Computed values

r²SCAN run on CsCl-type CaPd (Pm-3m), interstitial H finished: E_b of one added H atom = 0.55 eV, V(host + one H atom) − V(host) = 1.7 Å^3, change in total cell magnetisation on addition of one hydrogen atom = 0.00 μ_B
r²SCAN run on Sr4Bi6O19 (I23), interstitial H (H_i) (remark: may include the filling of a band) finished: E_b of one added H atom = 1.69 eV
DFT-LDA run on Pt9Zn2Sb (P4/mmm), interstitial H finished: E_b of one added H atom = -0.03 eV, V(host + one H atom) − V(host) = 3.4 Å^3, change in total cell magnetisation on addition of one hydrogen atom = 0.00 μ_B
r²SCAN run on LaMg6Sn2 (C2/m), interstitial H (H_i) finished: E_b of one added H atom = 0.06 eV, V(host + one H atom) − V(host) = 6.2 Å^3
r²SCAN run on Ba3CaRu2O9 (P63/mmc), interstitial H (H_i) finished: E_b of one added H atom = -0.01 eV, V(host + one H atom) − V(host) = 7.4 Å^3, change in total cell magnetisation on addition of one hydrogen atom = 1 μ_B
r²SCAN run on Ta3B2 (P4/mbm), interstitial H (H_i) finished: E_b of one added H atom = -0.16 eV, V(host + one H atom) − V(host) = 2.3 Å^3, change in total cell magnetisation on addition of one hydrogen atom = 0.00 μ_B
GGA-PBEsol run on Co6AlGe (P4/mmm), interstitial H (H_i) finished: E_b of one added H atom = 0.42 eV, V(host + one H atom) − V(host) = -1.5 Å^3, change in total cell magnetisation on addition of one hydrogen atom = -4.61 μ_B
r²SCAN run on Ru7B3 (P63mc), interstitial H (H_i) finished: E_b of one added H atom = -0.29 eV, V(host + one H atom) − V(host) = 2.1 Å^3, change in total cell magnetisation on addition of one hydrogen atom = 0.00 μ_B
r²SCAN run on V4SiC2 (Cmcm), interstitial H (H_i) finished: E_b of one added H atom = -0.06 eV, V(host + one H atom) − V(host) = 2.0 Å^3, change in total cell magnetisation on addition of one hydrogen atom = 0.00 μ_B
r²SCAN run on HfNb5C4 (C2/m), interstitial H (H_i) finished: E_b of one added H atom = 0.80 eV, V(host + one H atom) − V(host) = 0.2 Å^3, change in total cell magnetisation on addition of one hydrogen atom = 0.00 μ_B
r²SCAN run on Rh2As (Pnma), interstitial H (H_i) finished: E_b of one added H atom = -0.52 eV, V(host + one H atom) − V(host) = 6.0 Å^3, change in total cell magnetisation on addition of one hydrogen atom = 0.00 μ_B
r²SCAN run on Ti5VC6 (C2/m), interstitial H finished: E_b of one added H atom = -1.20 eV, V(host + one H atom) − V(host) = 3.1 Å^3, change in total cell magnetisation on addition of one hydrogen atom = 0.00 μ_B
r2SCAN+rVV10 run on Tb6FeBi2 (P-62m), interstitial H (H_i) (remark: 4f moments left out) finished: E_b of one added H atom = 1.10 eV, V(host + one H atom) − V(host) = 1.7 Å^3, change in total cell magnetisation on addition of one hydrogen atom = 0.16 μ_B
r²SCAN run on Hf3BN2 (Immm), interstitial H (H_i) finished: E_b of one added H atom = -0.78 eV, V(host + one H atom) − V(host) = 2.0 Å^3, change in total cell magnetisation on addition of one hydrogen atom = 0.00 μ_B